Computed values

Q: What does G0W0+BSE give for rhombohedral CS$_{14}$ in R$\bar{3}$m, No. 166 (8 GPa)?
A: The n at 589 nm including e–h interaction is 3.018.

Q: What does HSE06+BSE give for tetragonal ZnTiO$_{3}$ in I4/mcm, No. 140?
A: The n at 589 nm including e–h interaction is 2.673.

Task: estimate the HSE06+BSE result for rhombohedral ZnCN$_{2}$ in R$\bar{3}$m, No. 166 (+2% [1$\bar{1}$00] uniaxial strain).
Answer: n at 589 nm including e–h interaction 2.225

Q: What does HSE06+BSE give for rhombohedral Cd$_{2}$HfTiO$_{6}$ in R3, No. 146 (ε = +3% along [0001], all other strain components zero)?
A: The n at 589 nm including e–h interaction is 2.314.